Computed values

crystal  symmetry  functional  InGaSSe–InGaSTe mixing energy (P6̄m2 endmembers as reference) [meV atom⁻¹]
In2Ga2S2TeSe  P31m  PBE+D3(BJ)  0.732